Q: What does SevenNet-0 (machine-learned potential) give for Ag2CdSiSSe3 in Cm (+2% biaxial strain in the (001) plane)?
A: The lowest optical phonon frequency at Γ (imaginary shown as negative) is 33.13 cm-1.

Task: estimate the PBEsol result for LaYV2O8 in I-4.
Answer: ΔEf -3.06 eV per atom

Task: estimate the PBEsol result for Nb6MoSn in Pm-3 (remark: without LO-TO splitting).
Answer: highest phonon wavenumber at q = 0 (without LO–TO splitting) 256 cm-1

Q: What does SevenNet-0 (machine-learned potential) give for YZnNiSn2 in I-4m2?
A: The mean atomic volume is 20.9 Å³ per atom.

Q: What does PBEsol give for CuInSn in P42/mmc?
A: The lowest optical phonon frequency at Γ (imaginary shown as negative) is 65.16 cm-1, the 300 K lattice-scattering resistivity in the basal plane is 7.245 μΩ-cm, the 300 K lattice-scattering resistivity along c is 8.029 μΩ-cm, the electron-phonon interaction constant lambda is 0.389 and the average distance an electron travels between collisions at 300 K is 13.73 nm.

Task: estimate the vdW-DF-cx result for AgGaO2 in I-42d.
Answer: density of states N(E) averaged over approximately EF ± 0.2 eV 0.216 states/eV per atom

Q: What does r2SCAN give for SrSiO3 in P212121?
A: The electron effective mass is 0.44 m_e.

Task: estimate the PBEsol result for TlBiTe2 in R3m (remark: without LO-TO splitting).
Answer: highest phonon wavenumber at q = 0 (without LO–TO splitting) 117 cm-1